First-principles data

## gas-phase reaction SiF3N(CH3)2 → CH3NCH2 + SiHF3
transition-state theory on CCSD(T)//PBE0-D3(BJ) with Lindemann falloff results
remark: the same calculation in ωB97M-V missed its lab check on main-group rates
log10 of the rate coefficient in s⁻¹ at 300 °C with N2 as bath gas at 100 Pa: -17.6

## corundum (Al2O3), aluminum vacancy neighboring silicon on the aluminum site (V_Al–Si_Al), charge 0, spin 1, about C1 symmetry, nucleus: Si with 6 O at 1.75 to 1.88 Å, part of the defect, 3.8 Å from the atom with the most spin
HSE06 results
remark: the isotropic part lacks core polarization
²⁹Si a_iso: 0.37 MHz
b(²⁹Si) (A∥ = a + 2b): -0.18 MHz

## solid La(C11H17)3 (C11H17 has SMILES CCc1c(C)c(C)[c-](C)c1C), molecular crystal, space group P-1, 2 formula units per primitive cell
r2SCAN-D4//rev-vdW-DF2 results
remark: the same calculation in rev-vdW-DF2 missed its lab check on differences between like compounds
static-lattice sublimation energy: 151.5 kJ mol⁻¹
subl. enthalpy (298 K, ΔE_static − 2RT approximation): 146.5 kJ mol⁻¹
van der Waals (D4) contribution to the static-lattice sublimation energy: 106.2 kJ mol⁻¹

## dissociative electron ionisation of an isolated MoOFCl molecule giving neutral MoOCl, F⁺ and 2 outgoing electrons
B2GP-PLYP-D3(BJ)//ωB97X-D3(BJ) results
remark: not checked against measurements
thermochemical threshold Eth(0 K): 23.00 eV

## Si-N bond-breaking reaction in wet etching of silicon nitride by aqueous HF plus H3O⁺ (cluster model Si(NH2)3-NHSi(OH)3), 3 further explicit waters, etchant at 1 mol/L, its parts already together, associative path
ωB97M-V/SMD//B3LYP-D4 results
remark: this method missed its lab check
ΔG(separated reactants → reactant complex) at 25 °C: -37.0 kJ mol⁻¹
Gibbs energy of activation Δ‡G for TS1 measured from the isolated reactants (formation of the Si-F bond, 25 °C): -30.3 kJ mol⁻¹
free energy of intermediate 1 (adduct) at 25 °C with respect to the separated reactants: -122.1 kJ mol⁻¹
relative free energy of TS2 at 25 °C (Si-O bond formation, separated reactants taken as zero): -72.8 kJ mol⁻¹
Gibbs free energy change from the separated reactants to the second intermediate, an adduct, at 25 °C: -81.4 kJ mol⁻¹
ΔG(INT3, adduct) vs. separated reactants at 25 °C: -94.4 kJ mol⁻¹

## amorphous In-Zn oxide (In:Zn = 1:2), Zn atom (bonded to 4 O; 3.48 Å from the defect) at interstitial H (charge -1; as a hydroxyl; nearest metals Zn at 2.3 Å, Zn at 2.6 Å, Zn at 2.6 Å, Zn at 2.6 Å and Zn at 2.7 Å)
HSE06 on r2SCAN geometries results
remark: such values missed their lab check; a learned potential made the glass; it may ionize in a larger cell; metals trap two of the electrons, and in HSE06 such forms are almost never as stable as charge +1
nuclear quadrupole coupling constant C_Q of ⁶⁷Zn: -7.8 MHz

## a free-standing (-111) film of 5 cation layers cut from monoclinic (P21/c) Hf0.5Zr0.5O2, Hf and Zr in alternate planes, with 6 H2O taken up on each face per 44 Å² cell
PBEsol on r2SCAN+rVV10 geometries results
remark: not checked against measurements
energy measured from the monoclinic (P21/c) bulk and a reservoir of free H2O at 0 K: -283.3 meV per cation

## bare TiN(100) slab, reaction iPrOH → C3H7O* + H* (by C-H scission, on the surface's metal atoms; iPrOH = isopropanol), 1.16 nm² cell
RPBE//r2SCAN+rVV10 results
remark: r2SCAN+rVV10 missed its lab check on barriers; its electronic state is in doubt
ΔE‡ (from the adsorbed state): 2.19 eV

## lone Mo adatom on the Pb-alloyed Cu(111) surface, with Pb in 25% of top-layer sites
r2SCAN+rVV10 results
remark: not checked against measurements; the adatom is metastable, as it's lower once it enters or rearranges the surface; functionals disagree on its spin; the added element's arrangement is assumed
lowest-barrier direction's hop activation energy: 0.493 eV

## fragmentation of an isolated Zr(NH2)2 molecule into Zr(NH2)⁻ and NH2 upon electron attachment
CCSD(T)//ωB97X-D3(BJ) results
remark: not checked against measurements; a ground state's spin is unsure
thermochemical threshold Eth(0 K): 3.75 eV

## amorphous mixed oxide of indium, gallium and zinc in the atomic proportions 4:2:3, Ga atom (bonded to 4 O at 1.84 to 1.89 Å), defect-free, quenched sample 1
r2SCAN with semicore states results
remark: such values missed their lab check; a learned potential made the glass
⁷¹Ga C_Q: -19.8 MHz

## a-Al2SiO5, one H2O molecule, at one cell's lowest site, centred 2.35 Å from the nearest atom of the undisturbed glass, closest contact H to O 1.55 Å
r2SCAN on r2SCAN+rVV10 geometries results
remark: not checked against measurements; a learned potential made the glass; for the intact gas, which may also react with the glass
solution energy E_sol (gas-phase reference, negative = bound): -1.00 eV